Compound & Space group & System & Method & Result & observed \\
\hline
stillwellite-type BaBAsO$_5$ & - & evaluated at temperature T = 300 K & DFT (r2SCAN) & κ$_{ph}$ 1.9 W/m·K; κ$_{lat}$ without phonon-isotope scattering 2.0 W/m·K; lattice thermal conductivity at a crystallite size of 100 nm 1.7 W/m·K; lattice contribution to the thermal diffusivity 0.96 mm²/s; heat-capacity-weighted relative anharmonic linewidth (% of phonon frequency) 2.7 & - \\
Na$_2$SO$_3$ & P-3 & evaluated at temperature T = 300 K & DFT (r2SCAN) & κ$_{lat}$ (a axis) 1.5 W/m·K; lattice thermal conductivity κ$_l$ in the b direction 1.5 W/m·K; lattice thermal conductivity along the c axis 1.1 W/m·K & - \\
sodalite-type Ca$_4$Al$_6$O$_{12}$S & I-43m & evaluated at temperature T = 300 K & DFT (r2SCAN) & κ$_{ph}$ 4.7 W/m·K; lattice thermal conductivity at a crystallite size of 100 nm 3.1 W/m·K; lattice contribution to the thermal diffusivity 2.6 mm²/s & - \\
FeH$_2$P$_2$O$_7$ & C2/c & evaluated at temperature T = 300 K & r2SCAN+U & κ$_{lat}$ (a axis) 4.0 W/m·K; lattice thermal conductivity κ$_l$ in the b direction 3.7 W/m·K; lattice thermal conductivity along the c axis 3.3 W/m·K & - \\
K2ScSi4O10F & I4/m & at 300 K & DFT (r2SCAN) & κ$_{ph}$ 2.0 W/m·K; κ$_{lat}$ without phonon-isotope scattering 2.0 W/m·K; lattice thermal conductivity at a crystallite size of 100 nm 1.8 W/m·K; lattice contribution to the thermal diffusivity 0.99 mm²/s; heat-capacity-weighted relative anharmonic linewidth (% of phonon frequency) 2.8 & - \\
Ca5(PO4)3F & P63/m & at 300 K & DFT (r2SCAN) & κ$_{lat}$ (a axis) 1.6 W/m·K; lattice thermal conductivity κ$_l$ in the b direction 1.6 W/m·K; lattice thermal conductivity along the c axis 1.7 W/m·K & thermal conductivity 2 W/(m K) (fluorapatite), thermal conductivity 2.1 W/(m K) (along c) \\
HfTa(PO$_4$)$_3$ & R3c & evaluated at temperature T = 300 K & DFT (r2SCAN) & κ$_{ph}$ 1.4 W/m·K; κ$_{lat}$ without phonon-isotope scattering 1.4 W/m·K; lattice thermal conductivity at a crystallite size of 100 nm 1.3 W/m·K; lattice contribution to the thermal diffusivity 0.78 mm²/s; heat-capacity-weighted relative anharmonic linewidth (% of phonon frequency) 3.6 & - \\
Sr5(PO4)3Cl & P63/m & at 300 K & DFT (r2SCAN) & lattice thermal conductivity along the c axis 1.5 W/m·K & - \\
NaZnPO$_4$ & P2$_1$/c & evaluated at temperature T = 300 K & DFT (r2SCAN) & κ$_{ph}$ 2.3 W/m·K; κ$_{lat}$ without phonon-isotope scattering 2.3 W/m·K; lattice thermal conductivity at a crystallite size of 100 nm 1.7 W/m·K; lattice contribution to the thermal diffusivity 1.1 mm²/s; heat-capacity-weighted relative anharmonic linewidth (% of phonon frequency) 3.2 & - \\
SrHf$_4$(AsO$_4$)$_6$ & R-3 & evaluated at temperature T = 300 K & DFT (r2SCAN) & κ$_{lat}$ (a axis) 0.98 W/m·K; lattice thermal conductivity κ$_l$ in the b direction 0.98 W/m·K; lattice thermal conductivity along the c axis 0.99 W/m·K & - \\
CaYMo$_2$O$_8$ & I-4 & evaluated at temperature T = 600 K & r2SCAN+U & κ$_{lat}$ (a axis) 2.1 W/m·K; lattice thermal conductivity κ$_l$ in the b direction 2.1 W/m·K; lattice thermal conductivity along the c axis 1.5 W/m·K & - \\
double perovskite Sr$_2$MgMoO$_6$ & I4/m & evaluated at temperature T = 300 K & DFT (r2SCAN) & κ$_{lat}$ (a axis) 2.0 W/m·K; lattice thermal conductivity κ$_l$ in the b direction 2.0 W/m·K; lattice thermal conductivity along the c axis 2.3 W/m·K & - \\